Simulation summary

At the DFT-PBE level, Cl2CsLi5Te2 (space group C222, orthorhombic) shows a volume of 26.4 Å³/atom.
At the DFT-r2SCAN level, TiZr9 (space group Amm2, orthorhombic) shows a volume of 22.9 Å³/atom.
According to PBEsol against the same mixture, Be22Mo (space group Fd-3m, cubic) (compare: mixture) has an energy in PBEsol above the mixture of its competing phases of 22 meV per atom.
According to DFT-r2SCAN, Mn2VO4 (space group C2/m) has a largest atomic moment of 3.90 μB, a magnetisation of 0.00 T, a size of the spin polarisation at Fermi level of 0.0 % and a lead of parallel spins over the best other order of -91 meV per magnetic atom.
At the r2SCAN+D4 level, V4Se5S4I4 (space group P4/nmm) shows a density of 4.07 g/cm³.
At the HSEsol level, BeCuP (space group F-43m, cubic) shows a volume of 12.5 Å³/atom.
At the r2SCAN+U+rVV10 level, Rb2AgCoCl6 (space group P4/mmm) shows a density of 3.70 g/cm³, an energy above competing phases of 20 meV/atom and a states at Fermi level of 0.16 per eV per atom.
At the r2SCAN+U level, Bi2AlCrO6 (space group Pc) shows a largest atomic moment of 2.38 μB and a lead of parallel spins over the best other order of -13 meV per magnetic atom.
According to DFT-r2SCAN, CuFeSSe (space group I212121, orthorhombic) has a volume of 19.5 Å³/atom.
According to PBEsol+DMFT at 600 K with a fixed double counting, paramagnetic, Fe4AlGe3 (space group R3) (double counting: fixed, kelvin: 600) has a paramagnet's gap by DMFT of 0.0 eV, a mass enhancement by DMFT of 2.2, an electronic heat capacity coefficient γ by DMFT, per formula unit of 74.6 mJ/(mol K²), a paramagnet's largest lasting local moment along one axis by DMFT of 0.9 μB and a largest instantaneous local moment along one axis by DMFT of 1.91 μB.
At the DFT-r2SCAN level, FeO6RhSr2 (space group R-3m, rhombohedral) shows a largest atomic moment of 3.71 μB, a magnetisation of 0.47 T, a size of the spin polarisation at Fermi level of 100 % and a lead of parallel spins over the best other order of 15 meV per magnetic atom.
At the r2SCAN+rVV10 level, Mn3NaO6 (space group Cmcm, orthorhombic) shows a shear modulus of 40 GPa and a Young's modulus of 101 GPa.
At the r2SCAN+rVV10 level, Ca3Mg3N4 (space group P3m1, trigonal) shows a density of 2.90 g/cm³, an energy above competing phases of 54 meV/atom and a cohesive energy of 4.09 eV/atom.
At the r2SCAN+U level, Co2Na2O5 (space group Ccc2, orthorhombic) shows a formation energy of -1.15 eV/atom.
At the r2SCAN+rVV10 level, GaILa (space group P-3m1, trigonal) shows a magnetic moment of 0.00 μB/atom.
According to DFT-r2SCAN, OSSrZn (space group P63mc, hexagonal) has a share of O p in the valence edge of 29 %.